tetragonal Zr3GeO8 in I-42m, Ta atom occupying a Zr lattice site (4-fold site), 1-in-6 replacement by LAK => M_tot per cell 1 Bohr magnetons, largest on-site spin moment 0.663 Bohr magnetons
orthorhombic CsCNS in Pnma, B atom occupying a C lattice site, 1-in-8 replacement by r²SCAN+D3(BJ) => M_tot per cell 1 Bohr magnetons, largest on-site spin moment 0.288 Bohr magnetons
aluminum antimonide, neutral Al antisite on the Sb site, simulation box of 32 atoms by HSE06+D3(BJ) (remark: doubtful) => M_tot per cell 2 Bohr magnetons
orthorhombic magnesium silicon nitride, neutral vacancy on the Mg sublattice, simulation box of 32 atoms by PBE+D3(BJ) => M_tot per cell 2 Bohr magnetons, largest on-site spin moment 0.153 Bohr magnetons
rhombohedral Zn2PI in R3m, Ge atom occupying a P lattice site, 1-in-7 replacement by PBEsol+D3 (remark: doubtful: the moment doesn't fit the electron count, so bands are partly filled on this k-mesh) => M_tot per cell 0.535 Bohr magnetons, largest on-site spin moment 0.133 Bohr magnetons
HfGeO4 in I41/a, V substituting for Hf, 1 in 4 by DFT-PBE => M_tot per cell 1.001 Bohr magnetons, largest on-site spin moment 1.014 Bohr magnetons
hexagonal MoSSe in P-6m2, Cl atom occupying a Se lattice site, 1-in-8 replacement by optB86b-vdW (remark: doubtful) => M_tot per cell 0.000 Bohr magnetons, largest on-site spin moment 0.000 Bohr magnetons
rhombohedral GaAlO3 in R32, neutral vacancy on the Ga sublattice, simulation box of 40 atoms by DFT (r2SCAN) => M_tot per cell 3 Bohr magnetons, largest on-site spin moment 0.552 Bohr magnetons